PBEsol run on Mg-for-Al substitution at the Σ5 (310)[001] symmetric tilt grain boundary in IrAl of CsCl type, one solute per 0.85 nm² of boundary area (remark: not checked against measurements) finished: lowest segregation energy, referenced to a substitutional site in bulk IrAl (negative values favour segregation) = 0.03 eV